First-principles data

According to r2SCAN+U, the (111) surface of NiSO<sub>4</sub> (Cmcm, orthorhombic) has a surface formation energy of 0.7 J m⁻².
According to r²SCAN, the (001) surface of RaSrTi<sub>2</sub>O<sub>6</sub> (P4/mmm, tetragonal) has a surface formation energy of 0.9 J m⁻².
At the r²SCAN level, the (331) surface of Heusler Co<sub>2</sub>ZrSn (Fm-3m, cubic) shows a surface formation energy of 2.2 J m⁻².
At the r²SCAN level, the (031) surface of Mg<sub>5</sub>ZnN<sub>4</sub> (Pmmn, orthorhombic) (remark: may be polar) shows a surface formation energy of 1.2 J m⁻².
According to r²SCAN, the (001) surface of Mn<sub>2</sub>FeGa<sub>3</sub> (Cmce, orthorhombic) has a surface formation energy of 1.4 J m⁻².
According to r²SCAN, the (20-1) surface of Fe<sub>2</sub>Ni<sub>3</sub> (C2/m, monoclinic) has a surface formation energy of 2.5 J m⁻².
According to r²SCAN, the (311) surface of Os<sub>2</sub>NbGa (Fm-3m, cubic) has a surface formation energy of 3.0 J m⁻².
At the r²SCAN level, the (11-1) surface of CaZn<sub>3</sub>O<sub>4</sub> (Cm, monoclinic) shows a surface formation energy of 0.8 J m⁻².
According to r²SCAN, the (101) surface of CaRhAl<sub>4</sub>Si<sub>2</sub> (P4/mmm, tetragonal) has a surface formation energy of 1.2 J m⁻².
According to r²SCAN, the (10-2) surface of double perovskite NaLa<sub>2</sub>TaO<sub>6</sub> has a surface formation energy of 1.0 J m⁻².
According to r2SCAN+rVV10, the (012) surface of N<sub>2</sub>O (Pnma, orthorhombic) has a surface formation energy of 0.1 J m⁻².
According to r²SCAN, the (001) surface of MnCr<sub>2</sub>S<sub>4</sub> (C2/m, monoclinic) has a surface formation energy of 0.5 J m⁻².
At the r2SCAN+rVV10 level, the (210) surface of In<sub>4</sub>SnSe<sub>8</sub> (P-4, tetragonal) shows a surface formation energy of 0.6 J m⁻².
According to r²SCAN, the (11-20) surface of Rh3CuAl2 (P-3m1) has a surface formation energy of 2.2 J m⁻².
According to r2SCAN+rVV10, the (210) surface of AgHg2BS4 (Pmn21) has a surface formation energy of 0.4 J m⁻².
At the r²SCAN level, the (010) surface of Bi2MnScO6 (C2/c) shows a surface formation energy of 0.9 J m⁻².
At the r2SCAN+rVV10 level, a Cs2NaBiBr6(221) slab (No. 225) shows a surface formation energy of 0.3 J m⁻².
At the r²SCAN level, the (210) surface of MoRh<sub>2</sub> (Pnma, orthorhombic) shows a surface formation energy of 2.8 J m⁻².
At the r²SCAN level, the (10-11) surface of Dy2Fe14Al3 (R3m) shows a surface formation energy of 1.8 J m⁻².
At the r²SCAN level, the (301) surface of MnIr8 (I4/mmm) shows a surface formation energy of 2.4 J m⁻².
At the r²SCAN level, the (10-12) surface of GdHfB4 (P6/mmm) shows a surface formation energy of 2.4 J m⁻².
At the r²SCAN level, the (112) surface of Fe<sub>3</sub>Co<sub>4</sub>Ge (P4/mmm, tetragonal) shows a surface formation energy of 2.3 J m⁻².
According to r2SCAN+rVV10, the (0001) surface of epsilon-InSe has a surface formation energy of 0.1 J m⁻².
According to r2SCAN+rVV10, the (110) surface of tetragonal GeO<sub>2</sub> has a surface formation energy of 1.5 J m⁻².
At the r2SCAN+rVV10 level, the (10-12) surface of alpha-HgS shows a surface formation energy of 0.4 J m⁻².
At the r2SCAN+rVV10 level, the (114) surface of Ca2PrZn (I4/mmm) (remark: perhaps lowered by a distortion) shows a surface formation energy of 0.8 J m⁻².
At the r²SCAN level, the (0001) surface of HoNiCu<sub>4</sub> (P-6m2, hexagonal) (nonmagnetic calculation) shows a surface formation energy of 1.7 J m⁻².
According to r²SCAN, the (101) surface of Zr<sub>8</sub>O<sub>3</sub>N<sub>2</sub> (C2/m, monoclinic) has a surface formation energy of 1.7 J m⁻².
According to r²SCAN, the (031) surface of TbDy<sub>2</sub>Ru (Pnma, orthorhombic) has a surface formation energy of 1.1 J m⁻².
At the r²SCAN level, the (110) surface of K2NaInF6 (Fm-3m) (remark: perhaps lowered by a distortion) shows a surface formation energy of 0.4 J m⁻².
At the r2SCAN+rVV10 level, the (0001) surface of Sc<sub>2</sub>TeI<sub>2</sub> (R-3m, rhombohedral) shows a surface formation energy of 0.1 J m⁻².
At the r2SCAN+rVV10 level, the (107) surface of Hf2Zn (I4/mmm) shows a surface formation energy of 2.2 J m⁻².